First-principles data

Compound  System  Functional  Remark  Quadrupole coupling C_Q of ¹⁷O [MHz]  Field-gradient asymmetry η
amorphous phase of InGaZnO4 (3 K/ps quench)  O atom (bonded to 1 In, 1 Ga and 1 Zn; 3.19 Å from the defect) at an O vacancy with one H 2.9 Å away (charge -1; as H on metal; the missing O was bonded to 3 In; the metals nearest to the vacant site are In at 1.9 Å, In at 1.9 Å, In at 2.0 Å, Zn at 2.9 Å and Ga at 3.5 Å)  r2SCAN  such values missed their lab check; a learned potential made the glass; metals trap two of the electrons, and in HSE06 such forms are almost never as stable as charge +1; includes a lasting rearrangement of the glass  4.59  0.28